DFT results

1. polar orthorhombic (Pca21) ZrO$_{2}$ with Ge on 6.25% of the cation sites, clamped to the polar phase's (111) plane at 0% biaxial strain, in its own lowest orientation, one quasi-random Zr30Ge2O64 cell: LDA (remark: not checked against measurements) relative energy (polar Pca2_1 film = 0) 0.0 meV per formula unit
2. LaRu2As2 [I4/mmm], r2SCAN structure: LAK + Boltzmann transport with a constant mean free path (remark: not checked against measurements) transverse orbital magnetoresistance ratio averaged over three axes for field times mean free path of 100 T nm 0.49 %, transverse orbital magnetoresistance ratio averaged over three axes for field times mean free path of 1000 T nm 18 %, orbital Δρ/ρ (B ∥ I, three-axis average, Bℓ = 100 T nm) 0.21 %, orbital Δρ/ρ (B ∥ I, three-axis average, Bℓ = 1000 T nm) 10 %
3. clean TiN (100) facet, reaction [C4H9S]* + MoO2Br2 → Br* + [C4H9S]MoO2Br at a full inhibitor layer of butanethiol (bound by BuSH → C4H9S* + ½ H2; 5.6 per nm²), 1.78 nm² cell: optB88-vdW//r2SCAN+rVV10 (remark: not checked against measurements; other bonds change too; the reference layer relaxed to a lower form) reaction energy from the separated reactants to the separated products 0.93 eV
4. one Au atom on a perfect, vacancy-free 1T-HfSe$_{2}$ ML sheet (freestanding): rev-vdW-DF2 on r2SCAN+rVV10 geometries (remark: the same calculation in r2SCAN+rVV10 missed its lab check; may not be converged) binding energy at the most stable site, relative to the free atom (positive = bound) 1.45 eV, transition-state energy for penetration relative to the free atom 0.08 eV
5. P atom occupying one Al site at a Σ11 (113)/[1$\bar{1}$0] symmetric tilt grain boundary in Cu3Au-type Al$_{3}$Sc, one solute atom per 1.11 nm²: PBEsol (remark: not checked against measurements) minimum segregation energy over all sites, relative to a substitutional site in bulk Al$_{3}$Sc (negative if bound) -0.63 eV
6. Ta (tantalum) [Im$\bar{3}$m], interstitial-interstitial H–N complex, 108-site supercell, 4.08 Å apart, sharing 1 host neighbour, H beside 4 Ta, N beside 6 Ta: r2SCAN relaxation volume change ΔV$_{rel}$ on pairing -0.1 Å³, greatest distance moved by a host atom 0.37 Å, H Bader charge -0.72 e, closest H-Ta contact 1.92 Å, N Bader charge -1.78 e, closest N-Ta contact 2.03 Å
7. low-density amorphous InGaZnO$_{4}$ (4.75 g/cm³), Ga atom (bonded to 5 O; 3.35 Å from the defect) at an O vacancy holding one H (charge +1; as H on metal; the missing O was bonded to 1 In, 1 Ga and 2 Zn; nearest metals Zn at 1.7 Å, Zn at 1.9 Å, Ga at 2.2 Å, In at 2.5 Å and Zn at 3.1 Å): LAK on r2SCAN geometries (remark: such values missed their lab check; a learned potential made the glass) ⁷¹Ga quadrupolar coupling constant C_Q 18.2 MHz
8. amorphous HfO$_{2}$ (6.7 F nm⁻²), reaction Hf(NMe2)* + F* + HNMe2(g) → Hf(NMe2)2* + HF(g) at a top Hf atom (originally bonded to 5 F and 1 O), 1.19 nm² cell: rev-vdW-DF2//r2SCAN+rVV10 (remark: not checked against measurements; one patch of a glass that a learned potential made; the surface is metastable, as it has a lower form) reaction energy of ligand uptake 0.73 eV
9. one iodine atom incorporated on the niobium sublattice of NbSi$_{2}$ at 4.1 Å below the silicon-terminated (10$\bar{1}$2) face, I relaxes off the site: rev-vdW-DF2 (remark: this method missed its lab check on pure metals; a host atom moved far off its site) E$_{f}$(I_Nb) vs. HI(g) − 0.5 H$_{2}$(g) and solid Nb 5.76 eV
10. In-Ga-Zn oxide (amorphous, 3:2:1 metal atomic ratio), O atom (neighbours Ga at 1.86 Å (which has 4 O), In at 2.12 Å (4 O), In at 2.44 Å (6 O), In at 2.49 Å (6 O); 2.95 Å from the defect) at an O vacancy (charge +1; the missing O was bonded to 3 In and 1 Ga; nearest metals Ga at 1.5 Å, In at 1.9 Å, In at 2.3 Å, In at 2.9 Å and Ga at 3.7 Å): LAK on r2SCAN geometries (remark: not checked against measurements; a learned potential made the glass; this form is never the stable one in HSE06) oxygen-17 isotropic hyperfine coupling (HFC) -39.3 MHz, ¹⁷O HFC tensor principal value of least magnitude -24.8 MHz, oxygen-17 principal hyperfine parameter A of intermediate magnitude -25.0 MHz, ¹⁷O hyperfine coupling A$_{zz}$ (largest-magnitude principal value) -68.2 MHz
11. Fe (iron) [Im$\bar{3}$m], C at a vacancy trap site, ferromagnetic, C next to 5 Fe, including the vacancy's formation, C taken from diamond: RPBE (remark: not checked against measurements) solution energy without ZPE correction 2.05 eV
12. TiO$_{2}$ (structure type: anatase), (112) film at -3% biaxial strain, space group C2/c: DD-PBE0 on r2SCAN+rVV10 geometries (remark: not checked against measurements) calculated band gap 3.45 eV
13. Ta$_{3}$N$_{5}$ in the amorphous state, one H2O molecule, at one cell's lowest site, centred 2.36 Å from the nearest atom of the undisturbed glass, closest contact H to N 1.85 Å: r2SCAN+rVV10 (remark: not checked against measurements; a learned potential made the glass; bonds of the glass change; for the intact gas, which may also react with the glass) energy of solution from the gas phase (negative if energetically favourable) -0.64 eV, ΔZPE of dissolution 0.11 eV
14. isolated neutral Ca–W diatomic system, lowest electronic state found, relative to the separate atoms: scalar-relativistic CCSD(T) (remark: not checked against measurements; lacks spin-orbit coupling, which matters here) interatomic potential energy U(r) at r = 1.6 Å 10.09 eV, interatomic potential energy U(r) at r = 1.8 Å 4.322 eV, interatomic potential energy U(r) at r = 2.2 Å 1.075 eV, interatomic potential energy U(r) at r = 2.4 Å -0.057 eV, interatomic potential energy U(r) at r = 2.6 Å -0.673 eV
15. isolated neutral F–Mg diatomic system, lowest electronic state found, relative to the separate atoms: scalar-relativistic r2SCAN (remark: not checked against measurements; the basis may hold a barely bound electron too tightly) interatomic potential energy U(r) at r = 0.125 Å 5766.0 eV
16. clean NiSi(010) surface (indexed in Pnma with b as the shortest axis), O atom (bonded to H and C, and to Ni of the surface) of intact adsorbed CF3COOH, coverage 0.89 per nm²: PBEsol ΔSCF on r2SCAN+rVV10 geometries (remark: its lab check passed, but had no case like this; the thin slab distorts; the surface is metastable, as it has a lower form; at best metastable, as a reacted form is lower) O 1s XPS peak position on a Fermi-referenced binding-energy scale calibrated with one measured line 533.20 eV